Calculated properties

With rVV10, we obtain for WMoO4 (R3m, No. 160) an electron effective mass of 0.67 mₑ.
With DFT-r2SCAN, we obtain for Ga2B2AsP3 (Pm) an electron effective mass of 0.45 mₑ.
With DFT-r2SCAN, we obtain for In2AlGaB2P6 (P1, No. 1) an electron effective mass of 0.36 mₑ.
With DFT-PBEsol, we obtain for Sc2In2AlN5 (C2/m) an electron effective mass of 0.51 mₑ.